Experimentally, undoped SiO2 (amorphous, fused silica) has a band gap of 9.0 eV (298 K).
Q: What does r2SCAN give for the v(O)^0 defect (site 2 of 2) in SiO2 [Fddd] (periodic cell with 36 atoms)?
A: The calculated width of the largest electronic gap close to E_F is 5.894 eV and the calculated electronic gap between occupied and empty levels is 5.894 eV.

Task: estimate the MACE-MPA-0 (machine-learned potential) result for Ba4ScSbTa2O12 [P4/mmm] (remark: doubtful: the cell and its end members may not have kept one structure).
Answer: E_mix (ref. Ba2ScTaO6 and Ba2SbTaO6, both P4/mmm) 10.54 meV/atom